| Crystal | System | Method | Remark | Result |
|---|---|---|---|---|
| α-In2Se3-type In2S3 bilayer with AbBcA BaCcB stacking and the fourfold-coordinated cations of both layers away from the interface | under +4% biaxial strain, stacking listed bottom to top, anions in uppercase | HSE06-D3(BJ) on r2SCAN+rVV10 geometries | not checked against measurements | electrostatic potential jump from the vacuum below to the vacuum above -39.3 mV |
| an antiparallel bilayer of MgBr2 on ZrSe2 in AbC BaC stacking | sites lettered from the bottom, anions in capitals, strained to a common lattice | rev-vdW-DF2 | not checked against measurements | electrostatic potential jump from the vacuum below to the vacuum above 90.8 mV; wavenumber of the rigid-layer shear mode 12.5 1/cm; layer-breathing phonon frequency with the layers treated as rigid 30.9 1/cm |
| a bilayer of GaSe-type GaInSe2 (Se-Ga-In-Se from the bottom) on ZrSe2 in AbC CaaC stacking | sites lettered from the bottom, anions in capitals, strained to a common lattice | optB86b-vdW | not checked against measurements | electrostatic potential jump from the vacuum below to the vacuum above -105.5 mV |
| ZrSSe (Se-Zr-S upward) on ZrSe2, AbC CaB stacked heterobilayer | stacking written from the bottom layer up, anion sites capitalized, lattice mismatch fully accommodated by strain | rev-vdW-DF2 | not checked against measurements | electrostatic potential jump from the vacuum below to the vacuum above 70.2 mV |
| monolayer ZrSSe on monolayer GaSe, Se-Zr-S from the bottom, in AbbA BaC stacking | stacking written from the bottom layer up, anion sites capitalized, lattice mismatch fully accommodated by strain | optB86b-vdW | not checked against measurements | electrostatic potential jump from the vacuum below to the vacuum above 3.0 mV; wavenumber of the rigid-layer shear mode 12.1 1/cm; layer-breathing phonon frequency with the layers treated as rigid 29.6 1/cm |
| a bilayer of GaSe-type Ga2SeTe (Te-Ga-Ga-Se from the bottom) on SnSe2 in AbC BccB stacking | sites lettered from the bottom, anions in capitals, strained to a common lattice | HSE06-D3(BJ) on r2SCAN+rVV10 geometries | not checked against measurements | electrostatic potential jump from the vacuum below to the vacuum above -211.0 mV |
| parallel bilayer of MgCl2 on GaS midway between AbbA BcA and AbbA CaB stacking | stacking written from the bottom layer up, anion sites capitalized, lattice mismatch fully accommodated by strain | HSE06-D3(BJ) on r2SCAN+rVV10 geometries | not checked against measurements | electrostatic potential jump from the vacuum below to the vacuum above 72.5 mV |
| bilayer of GaSe-type Ga2SSe (Se-Ga-Ga-S from the bottom) on SnS2 in AbC AccA stacking | stacking written from the bottom layer up, anion sites capitalized, lattice mismatch fully accommodated by strain | HSE06-D3(BJ) on r2SCAN+rVV10 geometries | not checked against measurements | electrostatic potential jump from the vacuum below to the vacuum above -165.8 mV |
| HfSSe on HfS2 with the Se plane at the interface (Se-Hf-S upward), midway between AbC AbC and AbC BcA stacking | stacking written from the bottom layer up, anion sites capitalized, lattice mismatch fully accommodated by strain | optB86b-vdW | not checked against measurements | electrostatic potential jump from the vacuum below to the vacuum above 10.7 mV |